AgAsClNi (space group R3m), (0001) plane strained biaxially by +1.5% | GGA-PBEsol | density of states N(E) averaged over approximately EF ± 0.2 eV 0.685 states/eV per atom | ⟨vF⟩ 2.719 10⁵ m/s | strain energy per atom 1.979 meV per atom | mean in-plane stress (negative in compression) 1.276 GPa
S4Ta3 (space group C2/m) | GGA-PBE | S-site bond distance averaged over the first neighbor shell 2.540 Å
AgCuHgI4 (space group P222), (001) plane strained biaxially by -1% | PET-MAD-S 1.6 (machine-learned potential) | V/N 35.7 Å³/atom
gamma-TiAl (space group P4/mmm) | r2SCAN+rVV10 | density of states N(E) averaged over approximately EF ± 0.2 eV 0.795 states/eV per atom | ⟨vF⟩ 4.132 10⁵ m/s | VRH shear modulus G 79.80 GPa | Hill-averaged Young's modulus 196.8 GPa | second-order elastic constant C11 217.3 GPa | second-order elastic constant C12 63.71 GPa; vs lab value: TiAl (γ, P4/mmm): shear modulus = 70.1 GPa, Young's modulus = 175 GPa
alpha-Si3N4 (space group P31c) | GGA-PBE | a 7.809 Å | c 5.660 Å | D_calc 3.117 g/cm^3 | mean distance to the closest neighbouring atom 1.739 Å | shortest Si–X distance (X any atom) 1.733 Å; vs lab value: a = 7.748 Å (α, X-ray diffraction), density = 3.2 g/cm³ (α, 300 K)
Ruddlesden-Popper Sr2SnO4 (space group I4/mmm), -1% biaxial strain in the (001) plane | rigid-ion Morse (force field) | V/N 14.8 Å³/atom
trigonal Se | r2SCAN meta-GGA (remark: doubtful: it relaxed to a cell whose proportions differ from the given one's by over 8%) | incompressibility 14 GPa; vs lab value: bulk modulus = 8.3 GPa (298 K)
Cs2CuBiI6 (space group P4/mmm) | GGA-PBE (remark: doubtful) | density of states N(E) averaged over approximately EF ± 0.2 eV 0.227 states/eV per atom
AlAs4GaIn2 (space group Pmm2) | GGA-PBEsol | V/N 25.4 Å³/atom
Ru2Pt (space group Immm) | AM05 | density of states N(E) averaged over approximately EF ± 0.2 eV 0.774 states/eV per atom | ⟨vF⟩ 5.070 10⁵ m/s
clinopyroxene MgGeO3 (space group C2/c), +3.6% uniaxial strain along [001] | DFT-LDA | mh* (harmonic average over directions) 1.957 m_e | strain energy per atom 8.702 meV per atom | uniaxial stress (tension positive) 7.324 GPa
PAsO4 (space group Pnma), -0.8% biaxial strain in the (001) plane | r2SCAN+rVV10 | minimum optical phonon frequency ω_min at the Γ point (imaginary modes negative) 60.91 cm^-1
Al8TaTi3 (space group Imm2), (010) plane strained biaxially by +2% | PET-OMat-S (machine-learned potential) | strain energy per atom 7.219 meV per atom | mean in-plane stress (negative in compression) 3.522 GPa
fluorite F2Mg (space group Fm-3m), -3% strain applied along the [110] axis | GGA-PBE | D_calc 3.345 g/cm^3 | mean distance to the closest neighbouring atom 2.117 Å | shortest center-to-vertex distance in the F coordination polyhedron 2.117 Å | d_max from F to its first coordination shell 2.200 Å | average lateral strain 1.492 %; vs lab value: unstrained F2Mg (P42/mnm): density = 3.18 g/cm³ (Irtran 1)
O2Ti(B) (space group C2/m), (001) plane strained biaxially by -1.6% | GFN1-xTB (tight binding) | computed energy band gap 2.10 eV; vs lab value: TiO2 (TiO2 (B), C2/m): band gap = 3.0 eV (n-type)
Ge2SeS (space group Pmc21), -1.2% biaxial strain in the (001) plane | rev-vdW-DF2 | a 3.742 Å | length of lattice vector b 4.297 Å | c 10.87 Å | D_calc 4.869 g/cm^3 | mean distance to the closest neighbouring atom 2.481 Å | shortest center-to-vertex distance in the Ge coordination polyhedron 2.436 Å